| Compound | Case | Theory | Remark | Result |
|---|---|---|---|---|
| fluorite CaF₂ | W at an interstitial site (Wᵢ) | r2SCAN | the guest may have taken a host atom's site | Bader charge of the W atom (defect charge +5) 3.13 e |
| zinc blende CdS | W at an interstitial site (Wᵢ) | r2SCAN | - | Bader charge of the W atom (defect charge +4) 1.50 e; Bader charge of the W atom (defect charge +2) 1.14 e; Bader charge of the W atom (defect charge +1) 0.96 e |